Simulation summary

| Compound | Case | Theory | W–F distance (bond broken in the reaction) [angstrom] | Mayer bond order of the W–F bond broken in the reaction | B–H distance (bond broken in the reaction) [angstrom] | Mayer bond order of the B–H bond broken in the reaction | r(W–H) for the bond made in the reaction [angstrom] | Bond order (Mayer) of the W–H bond formed on going from reactants to products |
|---|---|---|---|---|---|---|---|---|
| the reactant complex of the gas-phase ligand exchange WH(O)F3 + BH3 → WH2(O)F2 + BH2F | singlet | ωB97X-D3(BJ) | 1.87 | 0.99 | 1.25 | 0.65 | 2.03 | 0.29 |